| formula | symmetry | system | theory | remark | result | experiment |
|---|---|---|---|---|---|---|
| LaCuAuSn2 | I-4m2 | on the lattice of LaCuAuGe2 | DFT (PBEsol) | - | electronic density of states near the Fermi level (within about 0.2 eV) 0.264 states/eV per atom | - |
| TiSnTaS6 (titanium tin tantalum sulfide) | P3m1 | under uniaxial strain of +0.5% in the [11-20] direction | HSE06+D3(BJ) | - | average volume per atom 19.3 Å³/atom | - |
| Mn-Au-Ga compound MnAu3Ga | P21/m | FM state | DFT-LDA | - | electronic density of states near the Fermi level (within about 0.2 eV) 0.315 states/eV per atom; spin polarization around the Fermi energy -5.86 %; maximum local spin moment 3.754 Bohr magnetons | - |
| RbCuCoTe2 (rubidium copper cobalt telluride) | I-4m2 | - | PBEsol+SOC | - | magnetization M 0.48 μ_B/atom | - |
| MgCdHg4S6 (magnesium cadmium mercury sulfide) | Cm | under uniaxial strain of -0.8% in the [100] direction | DFT (PBEsol) | - | average volume per atom 24.8 Å³/atom | - |
| NaBiSn2O6 (sodium bismuth tin oxide) | C2/m | - | DFT (PBEsol) | - | electron band mass 0.62 m0 | - |
| Rh-Cu compound Rh5Cu2 | Immm | at the lattice parameters of Co5Cu2 | BEEF-vdW | - | electronic density of states near the Fermi level (within about 0.2 eV) 0.990 states/eV per atom | - |
| FeSbO4 (iron antimonate) | I41md | NSP calculation | r2SCAN meta-GGA | - | electronic density of states near the Fermi level (within about 0.4 eV) 0.519 states/eV per atom | - |
| Pb2CaB6O12 | R-3 | biaxially strained by -0.75% in the (0001) plane | r2SCAN+rVV10 | - | lattice strain Δd/d_0 of the (0001) planes 0.505 % | - |
| Fe3PtO (iron platinum oxide) | Pm-3m | 120° magnetic order | DFT (PBEsol) | - | average nearest-neighbour interatomic distance 2.070 Å | - |
| ZrO2 (zirconium dioxide) | C2/m | - | TPSS | doubtful: it includes the strain energy of another functional's geometry | heat of formation -3.44 eV/atom | ZrO2 (baddeleyite, P21/c): formation enthalpy -1100.6 kJ/mol (298 K) |
| α-arsenic | - | biaxially strained by -1.2% in the (0001) plane | rev-vdW-DF2 | - | strain-induced change in total energy 2.774 meV/atom; mean in-plane stress σ_∥ (positive = tensile) -1.730 GPa | - |
| Au4Ag4Ge (gold silver germanide) | I4/mmm | at the lattice parameters of Au4Ag4Sn | r2SCAN+SOC | - | calculated energy gap 0.00 eV | - |
| C34H42N6NiS4 | P-1 | at 1.5 GPa | rVV10 | doubtful: the cell isn't fully relaxed | lowest q = 0 optical phonon frequency ν_opt (minus sign if imaginary) 36.40 cm^-1 | - |
| CuBS2 | I-42d | +1.12% shear, axes [110] and [001] | r2SCAN meta-GGA | - | strain-induced change in total energy 0.479 meV/atom; shear stress component 0.978 GPa | - |
| TiMoN2 (titanium molybdenum nitride) | P4/mmm | - | MACE-MPA-0 (machine-learned potential) | - | lowest q = 0 optical phonon frequency ν_opt (minus sign if imaginary) -162.5 cm^-1 | - |